tetragonal Y4CO2N [No. 139] by r2SCAN => worst-axis resistivity scaling figure of merit ρ_0 × λ 24.4 ×10⁻¹⁶ Ω m²
orthorhombic MgAu2 [No. 63] by r2SCAN => worst-axis resistivity scaling figure of merit ρ_0 × λ 10.5 ×10⁻¹⁶ Ω m²
tetragonal InSn2Te4 [No. 122] by r²SCAN+rVV10 => worst-axis resistivity scaling figure of merit ρ_0 × λ 48.1 ×10⁻¹⁶ Ω m²
In5Se [P4/mmm] by r2SCAN => worst-axis resistivity scaling figure of merit ρ_0 × λ 28.9 ×10⁻¹⁶ Ω m²